DFT results

transition-state theory on ωB97M-V//r²SCAN+rVV10 run on a-Al2O3 (7.2 OH/nm²), reaction OH* + Hacac → acac* + H2O (Hacac = acetylacetone (enol)), A = 1.11 nm², P = 10 Pa (remark: r2SCAN+rVV10 missed its lab check on sticking probabilities; one patch of a glass that a learned potential made; the slab has a lower form) finished: activation energy of the reaction from the adsorbed state, from the local Arrhenius slope at 250 °C = 0.59 eV, log10 of the rate constant from the adsorbed state in s⁻¹ at 250 °C = 7.3, log10 of the reactive sticking coefficient at 250 °C = -0.1
transition-state theory on optB88-vdW//r²SCAN+rVV10 run on bare Ru(0001), reaction HfCl4 → HfCl3* + Cl* at a full inhibitor layer of bis(dimethylamino)dimethylsilane (bound by SiMe2(NMe2)2 → SiC6H17N2* + ½ H2; 1.9 per nm²), less one molecule per cell,, 1.57 nm² cell, gas at 10 Pa (remark: not checked against measurements; with estimated vibrations) finished: activation energy of the reaction from the adsorbed state, from the local Arrhenius slope at 250 °C = 0.31 eV, log10 of the rate constant from the adsorbed state in s⁻¹ at 250 °C = 10.2, log10 of the back-reaction rate constant in s⁻¹ at 250 °C = 11.7, log10 of the gross forward rate per site in s⁻¹ at 250 °C, not corrected for the reverse reaction = 4.1
transition-state theory on rev-vdW-DF2//r²SCAN+rVV10 run on clean W(110), reaction HfCp(NMe2)3 → C11H22HfN3* + H* (by C-H scission; HfCp(NMe2)3 = (cyclopentadienyl)tris(dimethylamido)hafnium) at a full inhibitor layer of (dimethylamino)trimethylsilane (bound by SiMe3(NMe2) → SiC5H14N* + ½ H2; 2.0 per nm²), A = 1.48 nm², P = 10 Pa (remark: not checked against measurements; the inhibitors move aside, over an unknown barrier; with estimated vibrations) finished: activation energy of the reaction from the adsorbed state, from the local Arrhenius slope at 250 °C = 1.14 eV, log10 of the rate constant from the adsorbed state in s⁻¹ at 250 °C = -2.8, log10 of the back-reaction rate constant in s⁻¹ at 250 °C = 4.3, log10 of the reactive sticking coefficient at 250 °C = -17.2
transition-state theory on HSE06-D3(BJ)//r²SCAN+rVV10 run on a-HfO2 (6.7 OH/nm²), reaction O-H* + MoCl5 → O-MoCl4* + HCl at a full inhibitor layer of acetic acid (bound by AcOH + OH* → C2H3O2* + H2O; 6.7 per nm²), less one molecule per cell,, A = 1.19 nm², P = 10 Pa (remark: not checked against measurements; a surface atom is drawn up, over an unknown barrier; from a constrained structure, not a true saddle; one patch of a glass that a learned potential made; with estimated vibrations) finished: activation energy of the reaction from the adsorbed state, from the local Arrhenius slope at 400 °C = 3.08 eV, log10 of the rate constant from the adsorbed state in s⁻¹ at 400 °C = -9.8, log10 of the reactive sticking coefficient at 400 °C = -18.0
transition-state theory on r²SCAN+rVV10 run on SiOCH, modeled as methylated amorphous SiO2 with 2.8 Si-CH3 and 1.4 OH per nm², reaction O-H* + RuCpEt(CO)2 → O-RuEt(CO)2* + CpH (RuCpEt(CO)2 = dicarbonyl(cyclopentadienyl)(ethyl)ruthenium) at a full inhibitor layer of (dimethylamino)trimethylsilane (bound by SiMe3(NMe2) + H* → SiC3H9* + C2H7N; 0.7 per nm²), A = 1.45 nm², P = 10 Pa (remark: not checked against measurements; one patch of a glass that a learned potential made; the slab may have a lower form; with estimated vibrations) finished: activation energy of the reaction from the adsorbed state, from the local Arrhenius slope at 250 °C = 1.56 eV, log10 of the first-order pre-exponential factor for reaction of the adsorbed species in s⁻¹ at 250 °C = 12.4, log10 of the rate constant from the adsorbed state in s⁻¹ at 250 °C = -2.6, log10 of the back-reaction rate constant in s⁻¹ at 250 °C = 9.9, Arrhenius activation energy for desorption of the gaseous product at 250 °C = 0.84 eV, log10 of the prefactor of desorption of the gaseous product in s⁻¹ at 250 °C = 17.5
transition-state theory on r²SCAN+rVV10 run on β-Si3N4(0001) slab with coverages of 6.0 nm⁻² for Si-H and 6.0 nm⁻² for NH, reaction Si-H* + BuSH → Si-SBu* + H2 (BuSH = butanethiol), A = 1.50 nm², P = 10 Pa (remark: this method missed its lab check on sticking probabilities) finished: activation energy of the reaction from the adsorbed state, from the local Arrhenius slope at 250 °C = 1.95 eV, log10 of the first-order pre-exponential factor for reaction of the adsorbed species in s⁻¹ at 250 °C = 11.6, log10 of the rate constant from the adsorbed state in s⁻¹ at 250 °C = -7.2, log10 of the back-reaction rate constant in s⁻¹ at 250 °C = -11.0, log10 of the reactive sticking coefficient at 250 °C = -19.6
transition-state theory on rev-vdW-DF2//r²SCAN+rVV10 run on clean Mo(110), reaction Mo(CO)6 → Mo(CO)5* + CO* at a full inhibitor layer of butanal (bound by butanal → C4H7O* + ½ H2; 5.9 per nm²), less one molecule per cell,, A = 1.54 nm², P = 10 Pa (remark: not checked against measurements; with estimated vibrations) finished: activation energy of the reaction from the adsorbed state, from the local Arrhenius slope at 250 °C = 1.81 eV, log10 of the rate constant from the adsorbed state in s⁻¹ at 250 °C = -8.5, log10 of the back-reaction rate constant in s⁻¹ at 250 °C = -7.0, log10 of the reactive sticking coefficient at 250 °C = -23.0
transition-state theory on optB88-vdW//r²SCAN+rVV10 run on clean Cu(111), reaction Ru(dmbd)(CO)3 → Ru(CO)3* + dmbd* (Ru(dmbd)(CO)3 = tricarbonyl(2,3-dimethylbutadiene)ruthenium) at a full inhibitor layer of butylphosphonic acid (bound by BuPO3H2 → PC4H10O3* + ½ H2; 5.4 per nm²), A = 1.48 nm², P = 10 Pa (remark: not checked against measurements; a surface atom is drawn up, over an unknown barrier; from a constrained structure, not a true saddle; its electronic state is in doubt; the top may be a constrained point on the way into the layer; with estimated vibrations) finished: activation energy of the reaction from the adsorbed state, from the local Arrhenius slope at 250 °C = 3.53 eV, log10 of the rate constant from the adsorbed state in s⁻¹ at 250 °C = -22.9, log10 of the reactive sticking coefficient at 250 °C = -36.7
transition-state theory on ωB97M-V//r²SCAN+rVV10 run on hydroxylated ZrO2(-111) in the monoclinic phase, with 4.5 bridging OH/nm², reaction O-H* + Ru(EtCp)2 → O-Ru(EtCp)* + EtCpH (Ru(EtCp)2 = bis(ethylcyclopentadienyl)ruthenium) at a full inhibitor layer of aniline (bound by aniline + OH* → C6H6N* + H2O; 2.3 per nm²), less one molecule per cell,, A = 1.33 nm², P = 10 Pa (remark: not checked against measurements; an unconfirmed saddle; with estimated vibrations) finished: activation energy of the reaction from the adsorbed state, from the local Arrhenius slope at 250 °C = 2.85 eV, log10 of the rate constant from the adsorbed state in s⁻¹ at 250 °C = -15.0, log10 of the back-reaction rate constant in s⁻¹ at 250 °C = 8.4, log10 of the reactive sticking coefficient at 250 °C = -21.1